Computed values

## GeSSe (space group P21/c)
PET-OMat-S+D3(BJ) (machine-learned potential) results
lowest optical phonon at the zone centre (negative if imaginary): 50.93 cm⁻¹

## trigonal ordered Hf0.5Ti1.5CAs (space group #156)
PBEsol results
lowest optical phonon at the zone centre (negative if imaginary): 101.8 cm⁻¹

## Cu8Sb (space group I4/mmm)
PBEsol results
lowest optical phonon at the zone centre (negative if imaginary): 104.3 cm⁻¹

## orthorhombic Ti4FeNi (space group #65)
EAM (force field) results
lowest optical phonon at the zone centre (negative if imaginary): 68.86 cm⁻¹

## GaAl2C (space group P63/mmc)
MACE-MPA-0 (machine-learned potential) results
lowest optical phonon at the zone centre (negative if imaginary): 44.90 cm⁻¹

## trigonal BaIrGeO6 (space group #149)
PBEsol results
remark: not the ground state; doubtful
lowest optical phonon at the zone centre (negative if imaginary): 85.37 cm⁻¹

## tetragonal TiNb4Ge3 (space group #140)
PET-OMAD-S (machine-learned potential) results
lowest optical phonon at the zone centre (negative if imaginary): 95.76 cm⁻¹

## monoclinic Y3Au2Ge4 (space group #12)
PET-OMat-S (machine-learned potential) results
lowest optical phonon at the zone centre (negative if imaginary): 49.56 cm⁻¹

## CdZn2SSe2 (space group I-4m2)
Stillinger-Weber (force field) results
lowest optical phonon at the zone centre (negative if imaginary): 95.72 cm⁻¹

## ZrNi2In5 (space group I4/mmm)
PBEsol results
lowest optical phonon at the zone centre (negative if imaginary): 73.11 cm⁻¹

## Mo8Cr (space group I4/mmm)
SevenNet-l3i5 (machine-learned potential) results
lowest optical phonon at the zone centre (negative if imaginary): 92.08 cm⁻¹

## monoclinic RbNaCdO2 (space group #15)
MACE-MPA-0 (machine-learned potential) results
lowest optical phonon at the zone centre (negative if imaginary): 27.51 cm⁻¹

## Mn2SnF6 (space group P-31m)
PET-OMat-S (machine-learned potential) results
lowest optical phonon at the zone centre (negative if imaginary): 82.40 cm⁻¹

## Cs3AgF4 (space group Immm)
PBEsol results
lowest optical phonon at the zone centre (negative if imaginary): 36.41 cm⁻¹

## orthorhombic ordered LaGa0.5Al2.5 (space group #38)
PBEsol results
lowest optical phonon at the zone centre (negative if imaginary): 103.6 cm⁻¹

## orthorhombic La3Ni2Si3 (space group #63)
PBEsol results
lowest optical phonon at the zone centre (negative if imaginary): 45.58 cm⁻¹